First-principles data

## Tl2MgTe2 (P-3m1)
HSE06 with spin-orbit coupling results
SOC-induced band gap narrowing (HSE06): 0.00 eV

## rhombohedral Hg3Mo8Se16 (R3m)
HSE06 with spin-orbit coupling results
SOC-induced band gap narrowing (HSE06): 0.04 eV